At the ωB97M-V/SMD//B3LYP-D4 level, Ge(OGeH₃)₃-GeH₃ (solvent: water) (bond at the dash intact, prior to any attack) shows a Ge-Ge Wiberg bond order (bond to the leaving group) of 0.91, an intrinsic atomic orbital charge on the central Ge of 1.32 e, an intrinsic atomic orbital charge on the leaving Ge of 0.29 e, a HOMO energy of -9.832 eV and a LUMO energy (may be a diffuse state) of 0.887 eV.